1. oxygen vacancy (V_O) in amorphous indium gallium oxide with In:Ga = 1:5, simulation cell of 180 atoms, sample ID 4: r²SCAN + transition-state theory (remark: a learned potential made the glass; not checked against measurements; corrected for the glass's own relaxation) activation energy Ea for diffusion of the defect with charge +2 between 100 and 400 °C 1.14 eV, log10 of the diffusion prefactor in cm²/s (charge +2, 100 to 400 °C) -0.9
2. interstitial H in amorphous InGaZnO4 (cooling rate of 3 × 10¹² K/s), simulation cell of 168 atoms, sample ID 4: HISS + transition-state theory with r²SCAN prefactors (remark: a learned potential made the glass; the activation energy is too high, to judge by measurements) activation energy Ea for diffusion of the defect with charge +1 between 100 and 400 °C 1.28 eV, log10 of the diffusion prefactor in cm²/s (charge +1, 100 to 400 °C) -1.5
3. amorphous gallium zinc oxide (Ga:Zn = 1:5 in atomic ratio) with interstitial hydrogen, simulation cell of 150 atoms, sample ID 7: HSE06 + transition-state theory with r²SCAN prefactors (remark: a learned potential made the glass; the activation energy is too high, to judge by measurements) activation energy Ea for diffusion of the defect with charge +1 between 100 and 400 °C 1.35 eV, log10 of the diffusion prefactor in cm²/s (charge +1, 100 to 400 °C) -1.0
4. interstitial H in amorphous In-Ga-Zn oxide (In:Ga:Zn = 1:2:1), 171-atom sample no. 4: r²SCAN + transition-state theory (remark: a learned potential made the glass; the activation energy is too high, to judge by measurements) activation energy Ea for diffusion of the defect with charge +1 between 100 and 400 °C 1.46 eV, log10 of the diffusion prefactor in cm²/s (charge +1, 100 to 400 °C) -1.4